At the DFT-r2SCAN level, tetragonal Ta8Mo (I4/mmm) shows an elastic tensor component C11 of 305 GPa, an elastic tensor component C12 of 161 GPa, an elastic tensor component C13 of 161 GPa, an elastic tensor component C33 of 314 GPa, an elastic tensor component C44 of 68.0 GPa and an elastic tensor component C66 of 71.8 GPa.

At the r2SCAN+rVV10 level, rhombohedral LaThSe2 (R-3m) shows a Fermi-level DOS including spin-orbit effects of 0.66 per eV per atom.

According to DFT-r2SCAN, orthorhombic V5Fe6Ni (Immm) has an unscreened plasma frequency of 3.11 eV, a root-mean-square Fermi velocity of 2.27 ×10⁵ m/s, a ρ_0λ product of 13.4 ×10⁻¹⁶ Ω m², a lowest free-carrier plasma energy of 2.76 eV, a ħω_p (max) of 3.42 eV and an electrical resistivity times electron mean free path (ρ·λ) for transport along the best axis of 10.7 ×10⁻¹⁶ Ω m².

At the DFT-r2SCAN level, orthorhombic Sc2Pt5Au (Pbam) shows an imaginary part of the dielectric constant due to interband transitions at 0.5 eV of 26, an imaginary part of the dielectric constant due to interband transitions at 0.75 eV of 21, an imaginary part of the dielectric constant due to interband transitions at 1 eV of 14, an imaginary part of the dielectric constant due to interband transitions at 1.25 eV of 14, an imaginary part of the dielectric constant due to interband transitions at 1.5 eV of 18 and an imaginary part of the dielectric constant due to interband transitions at 2 eV of 43.

According to r2SCAN+rVV10 shifted to the HSE06 gap, rhombohedral CaC2S2O6F6 (R-3) has a direct absorption onset at α = 1 μm⁻¹ of 9.16 eV, a calculated offset of the absorption onset above the band gap of 0.60 eV, a direct absorption onset at α = 10 μm⁻¹ of 9.33 eV, an α_dir(589 nm) of 0.00 per μm and an ideal solar cell efficiency for a 0.5 μm thick absorber with direct absorption only of 0.0 %.

At the DFT-r2SCAN level, tetragonal Ca2Rh4SnGe3 (P-4m2) shows a heat of formation of -0.75 eV per atom.

At the DFT-r2SCAN level, Y2NbRu5Si2 (P4/mbm) shows a density of states at the Fermi level of 0.28 per eV per atom.

According to r2SCAN+rVV10, monoclinic Y2Br2Cl (C2/m) has an effective electron mass in the b direction of 0.94 m_e, an electron effective mass m_e* along the c direction of 1.8 m_e and an effective mass of electrons normal to the (100) plane of 10 m_e.

At the DFT-r2SCAN level, orthorhombic Hf3Zn5 (Cmcm) shows a mean atomic volume of 16.8 Å³ per atom.

According to DFT-r2SCAN, cubic AgHf2S4 (Fd-3m) has an imaginary part of the dielectric constant due to interband transitions at 3 eV of 7.4 and an imaginary part of the dielectric constant due to interband transitions at 5 eV of 4.7.

According to r2SCAN+U, tetragonal La3BiCu2O8 (P4mm) has a hull distance of 40 meV atom⁻¹, a D_calc of 7.34 g/cm^3 and a SOC-corrected formation energy of -2.454 eV per atom.

According to DFT-r2SCAN, ZrTi2Co (Pnma) has a mean interband ε″ (800–2500 nm) of 44.

According to DFT-r2SCAN, monoclinic La8NiAl2 (C2/m) has an absolute value of eQV_zz/h at the aluminum nucleus of 4.45 MHz and a frequency of the uppermost Al NQR line of 1.23 MHz.

According to DFT-r2SCAN, SrScZn4 (P6/mmm) has an imaginary part of the dielectric constant due to interband transitions at 0.5 eV of 23, an imaginary part of the dielectric constant due to interband transitions at 0.75 eV of 25, an imaginary part of the dielectric constant due to interband transitions at 1 eV of 27, an imaginary part of the dielectric constant due to interband transitions at 1.25 eV of 19, an imaginary part of the dielectric constant due to interband transitions at 1.5 eV of 20 and an imaginary part of the dielectric constant due to interband transitions at 2 eV of 14.

At the DFT-r2SCAN level, Sr4ZnAl (P4/mmm) shows an average Sr Bader charge of 1.01 e, an average Zn Bader charge of -2.07 e and an average Al Bader charge of -1.96 e.

At the DFT-r2SCAN level, Zr4AuGaC2 (P-6m2) shows an average Zr Bader charge of 1.69 e, an average Au Bader charge of -1.31 e, an average Ga Bader charge of -1.11 e and an average C Bader charge of -2.18 e.

According to r2SCAN+rVV10, triclinic CdC2O4·3H2O (P-1) has a dE_g/dP of -36.2 meV/GPa, a calculated dE_g/d ln V of 1.05 eV and an incompressibility K of 28.9 GPa.

At the DFT-r2SCAN level, orthorhombic Ba12MgZn5 (Immm) shows a Ba 5d contribution to N(E_F) in states per eV per Ba atom of 0.75 and a Zn 3d contribution to N(E_F) in states per eV per Zn atom of 0.004.

At the r2SCAN+U level, monoclinic ZnMnAs2O7 (P21/c) shows an elastic tensor component C46 of -13.6 GPa.

At the DFT-r2SCAN level, tetragonal Nb3S (I-42m) shows a density of states at the Fermi level of 0.50 per eV per atom.

At the DFT-r2SCAN level, tetragonal WPdPt2 (P4/mmm) shows a ρλ figure of merit along the worst transport axis of 10.6 ×10⁻¹⁶ Ω m².

At the DFT-r2SCAN level, tetragonal MoCrCo2 (P4/mmm) shows a magnetisation μ_0M of 0.27 T and a spin polarization ratio at the Fermi level of -10 %.

According to DFT-r2SCAN, rhombohedral Li2AcPuO6 (R-3) has a CBM effective mass of 15.00 m_e.

According to DFT-r2SCAN, TmCuSb2 (P4/nmm) has a number of 5p electrons per antimony atom in filled states of 3.6 and an occupied Sb 5p band center relative to the Fermi level of -3.38 eV.